DFT results

PBEsol+DMFT predicts that CdCu$_{2}$S$_{4}$Ti [I$\bar{4}$2m] has a largest lasting moment of a d shell in the paramagnet of 0.014 μB and a largest instantaneous moment of a d shell of 1.474 μB.